DFT results

zirconium titanate (ZrTiO4) (space group Cm), uniaxially strained by +0.8% along [010] | rigid-ion Morse (force field) | energy relative to the unstrained cell: 0.684 meV/atom | uniaxial stress, positive in tension: 2.058 GPa
Al2GaInO6 (space group R3), uniaxially strained by -1.5% along [11-20] | PBEsol | energy relative to the unstrained cell: 2.202 meV/atom | uniaxial stress, positive in tension: -4.601 GPa